{"compound": "fluorinated m-HfO₂(1̄11), F areal density 18.3 × 10¹⁴ cm⁻²", "system": "reaction Hf(NMe3)* + NMe3(g) → Hf(NMe3)2* at a top Hf atom (originally bonded to 6 F; already out on the surface, 6.3 Å from its lattice site), reconstructed surface, 1.31 nm² cell", "method": "r2SCAN+rVV10", "remark": "not checked against measurements; includes a rearrangement of the surface; the surface has many rebuilt forms, and lower ones may exist; the surface is metastable, as it has a lower form", "energy change on ligand uptake [eV]": -1.40}
{"compound": "hexacoordinate site on the (100) face of ScF₃", "system": "reaction Sc(HCOO)2* + F* + HCOOH(g) → Sc(HCOO)3* + HF(g) at a top Sc atom (originally bonded to 6 F), in-plane supercell area: 1.62 nm2", "method": "r2SCAN+rVV10", "remark": "not checked against measurements; a state may be metastable", "energy change on ligand uptake [eV]": 0.09}
{"compound": "5-fold site on the GaF₃(011̄2) surface", "system": "reaction Ga(NH2)* + F* + NH3(g) → Ga(NH2)2* + HF(g) at a top Ga atom (originally bonded to 5 F), in-plane supercell area: 2.01 nm2", "method": "r2SCAN+rVV10", "remark": "not checked against measurements; a state may be metastable", "energy change on ligand uptake [eV]": 0.20}
{"compound": "amorphous ZrF4", "system": "reaction Zr* + pyridine(g) → Zr(py)* (py = pyridine) at a top Zr atom (originally bonded to 6 F), 1.39 nm² cell", "method": "rev-vdW-DF2//r2SCAN+rVV10", "remark": "not checked against measurements; one site of one small amorphous model", "energy change on ligand uptake [eV]": -1.39}